Computed values

ωB97X-D3(BJ) predicts that the formation of CoHBr(CO)2(NO) from Co(CO)2(NO) and HBr by gas-phase oxidative addition (remark: spin-contaminated; the path may end in a higher isomer of the product) has an internuclear distance R(Br-H) of the ruptured bond in the reaction product of 3.84 angstrom, a BO_Mayer(Br–H) of the broken bond in the product of 0.03, a newly formed Co–Br bond distance in the product of 2.38 angstrom, a Mayer bond index for the Co-Br bond formed in the product of 0.83, a newly formed Co–H bond distance in the product of 1.46 angstrom and a Mayer bond index for the Co-H bond formed in the product of 0.80.